Crystal, System, Functional, Remark, "E_a for desorption of the gaseous product (Arrhenius, 250 °C) [eV]", "lg(k_des/s⁻¹) for gaseous product desorption, T = 250 °C"
amorphous SiO2 surface with an OH density of 4.1 nm⁻², "reaction C7H5O2* + H* → PhCOOH at a full inhibitor layer of benzoic acid (bound by PhCOOH + OH* → C7H5O2* + H2O; 3.4 per nm²), A = 1.45 nm² per cell", transition-state theory on HSE06-D3(BJ)//r2SCAN+rVV10, r2SCAN+rVV10 missed its lab check on layers' densities and losses; one patch of a glass that a learned potential made; the slab has a lower form; with estimated vibrations, 0.78, 9.8
amorphous HfO2 with 6.7 OH per nm², "reaction O-H* + InCp → O-In* + CpH (InCp = (cyclopentadienyl)indium), 1.19 nm² cell, gas at 10 Pa", transition-state theory on HSE06-D3(BJ)//r2SCAN+rVV10, not checked against measurements; one patch of a glass that a learned potential made, 0.41, 12.0